{"compound": "Ag5CuSn2", "space_group": "Fmm2", "method": "r2SCAN", "mean density of states in a window of roughly ±0.4 eV centred on EF [states/eV per atom]": 0.263}
{"compound": "CaYAgAl", "space_group": "F-43m", "system": "neutral Y vacancy, 32-atom cell, from the pure elements", "method": "PET-OMAD-S (machine-learned potential)", "ΔEf [eV]": 2.42}
{"compound": "Ge2Si(100)", "space_group": "C2, monoclinic", "system": "8.3 Å thick hydrogen-passivated film", "method": "HSE06", "ionization potential [eV]": 5.44}
{"compound": "CaZrF6", "space_group": "Cmme, orthorhombic", "method": "GW (G₀W₀@r2SCAN)", "calculated largest spacing between adjacent energy levels near the Fermi level [eV]": 10.51, "calculated E_gap (HOMO-LUMO) [eV]": 10.51}
{"compound": "Ti3Ni2Si4", "space_group": "C2/m, monoclinic", "system": "substitutional Co impurity at the Ni site, sublattice concentration 1/8", "method": "r2SCAN", "mean density of states in a window of roughly ±0.4 eV centred on EF [states/eV per atom]": 0.537}
{"compound": "Hf5BN4", "space_group": "I4/m, tetragonal", "system": "substitutional C impurity at the N site, sublattice concentration 1/12", "method": "HSE06", "remark": "doubtful: it includes the strain energy of another functional's geometry", "substitution energy E_sub [eV]": 1.20}
{"compound": "CdSn2S3", "space_group": "Imm2, orthorhombic", "system": "atomically thin sheet, 2-layer stack", "method": "mBEEF", "calculated minimum direct energy gap [eV]": 1.220}
{"compound": "SnSi5C6", "space_group": "P-4m2, tetragonal", "system": "neutral Sn vacancy, 48-atom simulation cell", "method": "MS0", "remark": "doubtful: the moment doesn't fit the electron count, so bands are partly filled on this k-mesh", "calculated E_gap (HOMO-LUMO) [eV]": 0.000}
{"compound": "wolframite-type GaTaO4(010)", "space_group": "P2/c, monoclinic", "system": "11.2 Å slab", "method": "HSE06", "conduction band minimum below the vacuum level [eV]": 3.75}
{"compound": "MgPbBr4", "space_group": "P2/m, monoclinic", "system": "atomically thin sheet, 1-layer", "method": "HSE06+D3", "average nearest-neighbor distance [Å]": 2.755, "thickness t measured between outermost atomic centres [Å]": 3.226, "unit-cell parameter a [Å]": 4.069, "lattice parameter b [Å]": 7.348}
{"compound": "Zr8Al2C3N3", "space_group": "P-3m1", "system": "O substituting for C (site 1 of 2), 1 in 9", "method": "PBEsol", "mean density of states in a window of roughly ±0.4 eV centred on EF [states/eV per atom]": 0.324}
{"compound": "wolframite-type NiMoO4", "space_group": "P2/c", "system": "Li substituting for Ni, 12.5% Li", "method": "r2SCAN", "remark": "not the ground state", "cell spin magnetic moment [μ_B]": 13.02, "maximum atom-resolved spin moment [μ_B]": 1.583}
{"compound": "Sr2MnSi2O7", "space_group": "P-421m", "system": "neutral Cu interstitial, 48-atom cell", "method": "r2SCAN", "cell spin magnetic moment [μ_B]": 19, "maximum atom-resolved spin moment [μ_B]": 4.183}
{"compound": "TiTaV2Ge2", "space_group": "P4mm, tetragonal", "system": "substitutional Zr impurity at the Ta site, sublattice concentration 1/4", "method": "MS-B86bl", "mean density of states in a window of roughly ±0.4 eV centred on EF [states/eV per atom]": 0.483}
{"compound": "AcZn2VN4(100)", "space_group": "I-42m, tetragonal", "system": "10.7 Å slab", "method": "HSE06", "conduction band minimum below the vacuum level [eV]": 3.88}
{"compound": "CaCuF5", "space_group": "C2/c", "method": "Hartree-Fock", "remark": "not the ground state", "maximum atom-resolved spin moment [μ_B]": 1.779}
{"compound": "Lu2TiO5", "space_group": "C2/c, monoclinic", "method": "HSE06", "calculated largest spacing between adjacent energy levels near the Fermi level [eV]": 4.670, "calculated E_gap (HOMO-LUMO) [eV]": 4.670}
{"compound": "Co2Pt3Ni4", "space_group": "C2/m", "method": "HSE06", "magnetic moment per atom [μB per atom]": 1.06}
{"compound": "SrV2O6", "space_group": "C2/m, monoclinic", "system": "substitutional Y impurity at the Sr site, sublattice concentration 1/6", "method": "HSE06", "calculated largest spacing between adjacent energy levels near the Fermi level [eV]": 3.106, "calculated E_gap (HOMO-LUMO) [eV]": 0.128, "cell spin magnetic moment [μ_B]": 1, "maximum atom-resolved spin moment [μ_B]": 0.214}
{"compound": "Ac2S2Te", "space_group": "P-3m1, trigonal", "method": "HSE06", "remark": "doubtful", "me* [m_e]": 0.54}
{"compound": "ReCr5", "space_group": "P-1, triclinic", "method": "r2SCAN", "bulk modulus B [GPa]": 295}
{"compound": "In6BiSb2Se3", "space_group": "C2/m, monoclinic", "method": "HSE06", "mean atomic volume [Å³/atom]": 26.8}
{"compound": "Hf3PtS4Te4", "space_group": "P2/m, monoclinic", "method": "HSE06+D3(BJ)", "mean density of states in a window of roughly ±0.4 eV centred on EF [states/eV per atom]": 0.196}
{"compound": "Ti5Mo(110)", "space_group": "P-1, triclinic", "system": "7.9 Å slab", "method": "HSEsol", "WF [eV]": 3.94}